Computed values

When Mg2AsCl (R3m) is calculated with SCAN, the theoretical bandgap is 0.31 eV.
When a neutral Ba vacancy in BaEuSi4 (P-3m1) (24-atom cell) is calculated with DFT (PBE), the average outward displacement of the defect's nearest neighbors is -0.046 Å and the maximum atomic displacement in the host lattice is 0.048 Å.